Calculated properties

formula  case  method  remark  In 1s BE shift (initial state only) vs. mean In BE of the defect-free film [eV]  initial-state contribution to the In 1s binding energy shift, referenced to the same atom with no defect present [eV]
a-In–Ga–Zn–O with cation ratio In:Ga:Zn = 1:2:1  In atom (with a share of the trapped electrons; neighbours O at 2.08, 2.17, 2.29 and 2.38 Å; nearest metal Ga at 2.71 Å; 4.93 Å from the defect) at interstitial H (charge -1; as a hydroxyl; nearest metals Ga at 2.4 Å, Ga at 2.5 Å, In at 3.1 Å, Ga at 3.3 Å and Ga at 3.3 Å)  r2SCAN  not checked against measurements; a learned potential made the glass; metals trap two of the electrons, and in HSE06 such forms are almost never as stable as charge +1; includes a lasting rearrangement of the glass; without the cell's charged background, about 0.2 eV higher per unit of positive charge; with the core hole its sign may differ  0.15  0.42
indium zinc oxide (amorphous, 1 In per 3 Zn)  In atom (bonded to 6 O; 3.32 Å from the defect) at an O vacancy holding one H (charge -1; as H on metal; the missing O was bonded to 1 In and 3 Zn; nearest metals In at 1.7 Å, Zn at 1.9 Å, Zn at 2.0 Å, Zn at 2.2 Å and Zn at 3.1 Å)  r2SCAN  not checked against measurements; a learned potential made the glass; it may ionize in a larger cell; metals trap two of the electrons, and in HSE06 such forms are almost never as stable as charge +1; without the cell's charged background, about 0.2 eV higher per unit of positive charge; with the core hole its sign may differ  0.45  0.10
indium gallium oxide (amorphous, 2 In per 1 Ga)  In atom (bonded to 6 O; 3.06 Å from the defect) at interstitial H (charge -1; as a hydroxyl; nearest metals In at 2.4 Å, Ga at 2.4 Å, In at 2.6 Å, In at 2.6 Å and In at 3.1 Å)  r2SCAN  not checked against measurements; a learned potential made the glass; metals trap two of the electrons, and in HSE06 such forms are almost never as stable as charge +1; includes a lasting rearrangement of the glass; without the cell's charged background, about 0.2 eV higher per unit of positive charge; with the core hole its sign may differ  -0.21  0.07
a-In–Ga–Zn–O with cation ratio In:Ga:Zn = 4:1:1  In atom (bonded to 6 O; 3.53 Å from the defect) at interstitial H (charge -1; as a hydroxyl; nearest metals Zn at 2.4 Å, In at 2.6 Å, In at 2.7 Å, In at 3.0 Å and In at 3.3 Å)  r2SCAN  not checked against measurements; a learned potential made the glass; metals trap two of the electrons, and in HSE06 such forms are almost never as stable as charge +1; includes a lasting rearrangement of the glass; without the cell's charged background, about 0.2 eV higher per unit of positive charge; with the core hole its sign may differ  -0.23  -0.16
indium gallium oxide (amorphous, 1 In per 2 Ga)  In atom (bonded to 6 O; 3.65 Å from the defect) at interstitial H (charge +1; as a hydroxyl; nearest metals Ga at 2.4 Å, Ga at 2.4 Å, Ga at 3.0 Å, Ga at 3.1 Å and In at 3.4 Å)  r2SCAN  not checked against measurements; a learned potential made the glass; without the cell's charged background, about 0.2 eV higher per unit of positive charge; with the core hole its sign may differ  -0.42  0.03
amorphous InGaZnO<sub>4</sub>  In atom (bonded to 6 O; 2.66 Å from the defect) at interstitial H (charge +1; as a hydroxyl; nearest metals Zn at 2.6 Å, In at 2.6 Å, Ga at 2.6 Å, In at 2.7 Å and Zn at 2.8 Å)  r2SCAN  not checked against measurements; a learned potential made the glass; includes a lasting rearrangement of the glass; without the cell's charged background, about 0.2 eV higher per unit of positive charge; with the core hole its sign may differ  -0.35  -0.07
a-In–Ga–Zn–O with cation ratio In:Ga:Zn = 3:1:1  In atom (bonded to 5 O; 2.75 Å from the defect) at interstitial H (charge +1; as a hydroxyl; nearest metals Zn at 2.3 Å, Zn at 2.5 Å, In at 2.6 Å, In at 2.8 Å and In at 2.8 Å)  r2SCAN  not checked against measurements; a learned potential made the glass; includes a lasting rearrangement of the glass; without the cell's charged background, about 0.2 eV higher per unit of positive charge; with the core hole its sign may differ  -0.03  -0.33
indium gallium oxide (amorphous, 3 In per 1 Ga)  In atom (bonded to 6 O; 3.39 Å from the defect) at an O vacancy holding two H (charge 0; as two H on metals; the missing O was bonded to 3 In and 1 Ga; nearest metals Ga at 2.1 Å, In at 2.2 Å, In at 2.2 Å, In at 2.3 Å and In at 3.6 Å)  r2SCAN  not checked against measurements; a learned potential made the glass; with the core hole its sign may differ  -0.03  0.04
amorphous In-Ga-Zn oxide (In:Ga:Zn = 1:4:1)  In atom (bonded to 6 O; 3.97 Å from the defect) at interstitial H (charge -1; as a hydroxyl; nearest metals Ga at 2.4 Å, In at 2.7 Å, Ga at 3.0 Å, Ga at 3.3 Å and Ga at 3.4 Å)  r2SCAN  not checked against measurements; a learned potential made the glass; metals trap two of the electrons, and in HSE06 such forms are almost never as stable as charge +1; includes a lasting rearrangement of the glass; without the cell's charged background, about 0.2 eV higher per unit of positive charge; with the core hole its sign may differ  -0.13  0.21
amorphous In-Ga-Zn oxide (In:Ga:Zn = 2:3:1)  In atom (bonded to 6 O; 2.90 Å from the defect) at interstitial H (charge +1; as a hydroxyl; nearest metals Ga at 2.5 Å, Zn at 2.6 Å, Zn at 2.8 Å, In at 2.9 Å and In at 2.9 Å)  r2SCAN  not checked against measurements; a learned potential made the glass; without the cell's charged background, about 0.2 eV higher per unit of positive charge; with the core hole its sign may differ  -0.01  0.10